DFT-PBEsol gives UPS [P4/nmm, no. 129] a density of 9.335 g/cm³, a mean distance to the nearest neighbour of 2.673 Å, a lattice constant a of 3.713 Å, a lattice constant c of 7.767 Å and a mean distance from P to its 8 nearest neighbours of 2.746 Å. Experimentally, it has a = 3.813, c = 7.981 Å (ZrSiS type).
MACE-MPA-0 (machine-learned potential) gives CuSiAsS [R3m, no. 160] an elastic constant C44 of 26.41 GPa, a highest zone-centre vibration of the computed cell of 440.7 cm⁻¹, a Poisson's ratio (Hill average) of 0.306, a longitudinal speed of sound in a polycrystal of 5.014 km/s, a transverse speed of sound in a polycrystal of 2.651 km/s and an elastic Debye temperature of 328.2 K.
DFT-PBEsol predicts that VMoWSi3C6 [P3m1, no. 156] (SL with (m, n) = (1, 1)) has an energy of formation of 0.2 eV per atom.
DFT-HSE06 gives intermetallic BaMg2CuIn [I4mm, no. 107] (remark: doubtful: it includes the strain energy of another functional's geometry) an energy of formation of -0.2 eV per atom.